With r2SCAN+rVV10, we obtain for U5Mo (#183) (remark: the magnetic order is undecided) a magnetic moment of 0.06 μ_B/atom.

Calculations on CuSi2O5 (#58) (temperature: 300) with Boltzmann equation in r2SCAN yield a mean relative phonon linewidth at 300 K (BTE, r2SCAN) of 1.93 % and a coherence fraction κ_C/(κ_P + κ_C) at 300 K from r2SCAN BTE calculations of 8.99 %.

With DFT-HSE06, we obtain for anti-La2O3-type Mg3Sb2 a calculated minimum direct band gap of 1.82 eV.

Calculations on WMo2O6 (#162) (carriers: both) with DFT-HSE06 (remark: without spin-orbit coupling) yield a minimum vertical separation between the two highest valence bands near the VBM (HSE06) of 0.36 eV.

With strained cells' levels (r2SCAN, without spin-orbit coupling), we obtain for CuCdAlTe3 (Cm) a CBM deformation potential E_def of 5.4 eV.

With r2SCAN+rVV10, we obtain for In2SiCl6 (#225) a density ρ of 3.57 g cm⁻³, a decomposition energy ΔE_d (compound minus competing phases) of 87 meV/atom and an energy of cohesion of 3.21 eV/atom.

With DFT-r2SCAN, we obtain for HfTa10Nb3C7 (#143) an E_form of -0.68 eV/atom.

With r2SCAN+rVV10, we obtain for Sc4Sb3Te (#65) a volume per atom of 25.1 Å³ per atom.